Calculated properties

ordered Ge$_{0.9}$Si$_{0.1}$ (R3m, #160), Al$_{\mathrm{Si}}$ defect, 1 in 4 | DFT-PBE | calculated energy gap between occupied and unoccupied states: 0.000 eV